Simulation summary

When WSi2C3 [I-4m2, tetragonal] is calculated with DFT-HSE06, the computed band gap is 0.00 eV.
We ran HSE12 on a two-dimensional (2D) nanosheet of ScBr3 (scandium bromide) [R-3, rhombohedral] (thickness of 2 layers) and found that its computed band gap is 4.74 eV. When bulk ScBr3 (R-3) is measured, the optical gap is 3.5 eV (p to d band edge, approximate, optical absorption).
We ran DFT-PBEsol on the Mn5FeCo4 (110) surface [P4/mmm, tetragonal] (4.0 Å thick film) (remark: doubtful) and found that its computed band gap is 0.00 eV.
When the W5Ag3 (100) surface [Immm, orthorhombic] (5.0 Å thick film) is calculated with DFT-HSE06, the computed band gap is 0.00 eV.
When InAlGaSe3 [Cm] is calculated with r2SCAN+D3(BJ), the computed band gap is 1.43 eV.
We ran DFT-PBEsol on the CaScTaIr2 (100) surface [I-4m2, tetragonal] (8.7 Å thick film) and found that its computed band gap is 0.00 eV.
We ran DFT-PBEsol on TaW3Co6 [P1, triclinic] and found that its computed band gap is 0.00 eV.
When the AcSCl (110) surface [F-43m, cubic] (7.4 Å thick film) is calculated with DFT-r2SCAN, the computed band gap is 3.47 eV.
When RuCoNi [Pmm2, orthorhombic] is calculated with PBEsol+DMFT, the computed band gap is 0.00 eV.
We ran HISS+SOC on Ta3Al [Cmcm] and found that its computed band gap is 0.00 eV. As measured, Ta3Al (phase not stated) has a band gap of 0 eV (metallic, no gap).
We ran DFT-HSE06 on Au3In2Sb [Cmcm, orthorhombic] and found that its computed band gap is 0.00 eV.
We ran DFT-HSE06 on the Mg4SnSb (101) surface [P4/mmm, tetragonal] (11.8 Å thick film) and found that its computed band gap is 0.00 eV.